DFT results

PBEsol ΔSCF on r2SCAN+rVV10 geometries run on bare β-Si3N4(0001), surface N atom (bonded to H and 2 Si; 0.3 Å below the adsorbate-free surface's top heavy atom) beside reacted H2S (split into SH (on Si) and H (on N)), coverage 0.67 per nm² (remark: its lab check passed, but had no case like this; the surface is metastable, as it has a lower form; other products may be lower) finished: N 1s XPS binding energy referred to the vacuum level of the surface before adsorption and calibrated to a single measured peak = 403.42 eV, N 1s relative binding energy (substrate line set to zero) = 0.61 eV